DFT results

Crystal & Space group & Case & Theory & net spin magnetization integrated over the cell [μ_B] & Highest spin moment of any atom [μ_B] \\
\hline
SrGd2O4 & Fd-3m & K_Sr, 1 in 4 & GGA-PBEsol & 55 & 6.812 \\